## ordered Ge0.125Si0.875 (space group Cm)
PBEsol+SOC results
lowest optical phonon frequency at Γ (imaginary shown as negative): 89.97 cm-1

## MoPd4 (space group I4/m)
hybrid DFT (HSE06) results
lowest optical phonon frequency at Γ (imaginary shown as negative): 137.8 cm-1

## monoclinic Cu2GeS3, +0.75% biaxial strain in the (001) plane
DFT-PBEsol results
lowest optical phonon frequency at Γ (imaginary shown as negative): 65.75 cm-1

## HfPdCuIn (space group F-43m), +1.5% biaxial strain in the (110) plane
SevenNet-l3i5 (machine-learned potential) results
lowest optical phonon frequency at Γ (imaginary shown as negative): 77.82 cm-1

## Mn2FeNi (space group Pmm2), at 2 GPa
DFT-PBEsol results
lowest optical phonon frequency at Γ (imaginary shown as negative): 150.0 cm-1

## YNiB2 (space group Amm2)
CHGNet 0.3.0 (machine-learned potential) results
lowest optical phonon frequency at Γ (imaginary shown as negative): 101.2 cm-1

## 1T-HfS2, +1% biaxial strain in the (0001) plane
DFT (LDA) results
lowest optical phonon frequency at Γ (imaginary shown as negative): 153.5 cm-1

## K2NaAuO (space group P4/mmm)
SOGGA11 results
lowest optical phonon frequency at Γ (imaginary shown as negative): -133.7 cm-1

## Ag5Sn (space group P-62m), -2% biaxial strain in the (0001) plane
hybrid DFT (HSE06) results
lowest optical phonon frequency at Γ (imaginary shown as negative): 59.91 cm-1

## TlPd5As (space group P4/mmm), on the lattice of CdPd5As
PET-OMat-S (machine-learned potential) results
lowest optical phonon frequency at Γ (imaginary shown as negative): 82.13 cm-1

## CrB-type ScSi (space group Cmcm), -1% uniaxial strain along [010]
hybrid DFT (HSE06) results
lowest optical phonon frequency at Γ (imaginary shown as negative): 195.2 cm-1

## RbHS (space group R3m), at 3 GPa
DFT-PBEsol results
lowest optical phonon frequency at Γ (imaginary shown as negative): 110.8 cm-1
average high-frequency dielectric constant: 3.274
static refractive index n(0) averaged over directions: 1.809
double refraction (n_e − n_o): -0.074